formula, space group, system, method, result, measured
ordered Mg0.4Zn0.6O, Imm2, biaxially strained by +0.5% in the (001) plane, DFT-PBEsol, computed bandgap 1.35 eV, "Mg0.4Zn0.6O (alloy, wurtzite, P63mc): optical gap 4.35 eV (film, 298 K, direct-gap plot, excitonic edge, barrier layer, optical transmittance)"
TaWSi4, Cmmm, -1.5% uniaxial strain along [001], DFT-PBEsol, lowest Γ-point phonon frequency excluding acoustic modes (imaginary reported as negative) 143.4 cm-1, -